Compound & Symmetry & Case & Method & Electron work function [eV] \\
\hline
Heusler ScPd2Sn & Fm-3m & (331) surface & r2SCAN & 4.31 \\
D0a Cu3Al (102) surface & - & - & r2SCAN & 4.77 \\
CaAu & Pnma & (102) surface & r2SCAN & 3.11 \\
Hf2TaW3 (10-12) surface & P63/mmc & - & r2SCAN & 3.88 \\
LaPtCd2 (112) surface & Cmcm & - & r²SCAN+rVV10 & 3.68 \\
LiRhAl2 (331) surface & Fm-3m & - & r²SCAN+rVV10 & 3.99 \\
PtCr2O6 & P42/mnm & (110) surface & r2SCAN & 6.40 \\
Rh4GeB & Pnma & (114) surface & r2SCAN & 5.03 \\
Ca2MoO4 (001) surface & Pbca & - & r2SCAN & 1.72 \\
La6AgSb5 (151) surface & Cmcm & - & r2SCAN & 3.38 \\
Zr3GaN (011) surface & Cmcm & - & r2SCAN & 3.60 \\
Nb2Fe2CoSi (010) surface & Cmcm & - & r2SCAN & 4.15 \\
LiBa2OsO6 (110) surface & Fm-3m & - & r2SCAN & 4.33 \\
SrPd5 (21-30) surface & P6/mmm & - & r2SCAN & 3.83 \\
Sc2Hf8Sn2N9 (0001) surface & R-3m & - & r2SCAN & 4.97 \\
TaMnSi (112) surface & Pnma & - & r2SCAN & 4.48 \\